DFT results

At the a fit to the RPA's screening (on r²SCAN's bands) level, CaMgCdN2 (P3m1) shows a range-separation parameter of 1.33 Å⁻¹.
According to a fit to the RPA's screening (on r²SCAN's bands), BeAl₂O₄ (R32) has a range-separation parameter of 1.31 Å⁻¹.
At the a fit to the RPA's screening (on r²SCAN's bands) level, demicheleite-(Br) (BiSBr) (Pnma) shows a range-separation parameter of 1.21 Å⁻¹.
According to a fit to the RPA's screening (on r²SCAN's bands), Ga₈P₆Se₂S (C222₁) has a range-separation parameter of 1.22 Å⁻¹.
According to a fit to the RPA's screening (on r²SCAN's bands), Ag₃TeSe₃Cl (R3m) has a range-separation parameter of 1.20 Å⁻¹.
At the a fit to the RPA's screening (on r²SCAN's bands) level, alpha-HfNI shows a range-separation parameter of 1.29 Å⁻¹.
At the a fit to the RPA's screening (on r²SCAN's bands) level, BaAl₂O₄ (P6₃22) shows a range-separation parameter of 1.35 Å⁻¹.
At the a fit to the RPA's screening (on r²SCAN's bands) level, TlInBr₂ (Pmmn) shows a range-separation parameter of 1.14 Å⁻¹.
According to a fit to the RPA's screening (on r²SCAN's bands), NaLa₅Ti₅O₁₈ (R3) has a range-separation parameter of 1.44 Å⁻¹.
According to a fit to the RPA's screening (on r²SCAN's bands), LiInS₂ (Pna2₁) has a range-separation parameter of 1.19 Å⁻¹.
According to a fit to the RPA's screening (on r²SCAN's bands), rutile TiO2 (P42/mnm) has a range-separation parameter of 1.44 Å⁻¹.
At the a fit to the RPA's screening (on r²SCAN's bands) level, CsZnAs (Cmce) shows a range-separation parameter of 1.11 Å⁻¹.
According to a fit to the RPA's screening (on r²SCAN's bands), BiBr₃ (R3̄c) has a range-separation parameter of 1.13 Å⁻¹.
At the a fit to the RPA's screening (on r²SCAN's bands) level, Na2Ga2S3 (C2/m) shows a range-separation parameter of 1.19 Å⁻¹.
According to a fit to the RPA's screening (on r²SCAN's bands), CsNaTe (P4/nmm) has a range-separation parameter of 1.08 Å⁻¹.
At the a fit to the RPA's screening (on r²SCAN's bands) level, NaInSe₂ (I4̄2d) shows a range-separation parameter of 1.11 Å⁻¹.